First-principles data

| formula | space group | theory | result |
|---|---|---|---|
| KZn₄As₃ | R3̄m | r2SCAN+rVV10 | crystal density 5.09 g/cm^3; cohesive energy 2.47 eV per atom |
| YMgPb | P4/nmm | DFT (r2SCAN) | crystal density 6.69 g/cm^3; formation energy with respect to competing phases 84 meV atom⁻¹; density of states at the Fermi level 0.49 per eV per atom |
| Cu₂Al₂Se₃S | C2 | DFT (r2SCAN) | crystal density 4.50 g/cm^3; formation energy with respect to competing phases 4 meV atom⁻¹; cohesive energy 3.99 eV per atom |
| Sr3Bi4I2 | I4/mmm | r2SCAN+rVV10 | crystal density 6.92 g/cm^3; formation energy with respect to competing phases 17 meV atom⁻¹; cohesive energy 3.22 eV per atom; density of states at the Fermi level 0.28 per eV per atom |
| CaNiCd2 | Cmcm | DFT (r2SCAN) | crystal density 6.50 g/cm^3; formation energy with respect to competing phases 59 meV atom⁻¹; cohesive energy 2.44 eV per atom; density of states at the Fermi level 0.58 per eV per atom |
| YNb₃O₆ | C2/m | DFT (r2SCAN) | crystal density 5.94 g/cm^3; cohesive energy 6.78 eV per atom; density of states at the Fermi level 0.182 per eV per atom |
| Ba₄Cd₂SbAs₃ | Cm | r2SCAN+rVV10 | crystal density 5.55 g/cm^3; formation energy with respect to competing phases 12 meV atom⁻¹; cohesive energy 3.48 eV per atom |
| Na₂ZrF₆ | P3̄1m | DFT (r2SCAN) | crystal density 3.36 g/cm^3; formation energy with respect to competing phases 16 meV atom⁻¹; cohesive energy 5.09 eV per atom |
| ZnInO(BO₃) | C2/m | DFT (r2SCAN) | crystal density 5.68 g/cm^3; formation energy with respect to competing phases 108 meV atom⁻¹; cohesive energy 5.05 eV per atom |
| Sc₃Pd₂Bi₃ | P3m1 | r2SCAN+rVV10 | crystal density 8.54 g/cm^3; formation energy with respect to competing phases 35 meV atom⁻¹; cohesive energy 4.51 eV per atom; density of states at the Fermi level 0.14 per eV per atom |
| SiB2O5 | P1 | r2SCAN+rVV10 | crystal density 2.10 g/cm^3; cohesive energy 6.66 eV per atom |
| Y₂RuGe₂ | C2/m | DFT (r2SCAN) | crystal density 6.83 g/cm^3; formation energy with respect to competing phases 1 meV atom⁻¹; cohesive energy 5.34 eV per atom; density of states at the Fermi level 0.50 per eV per atom |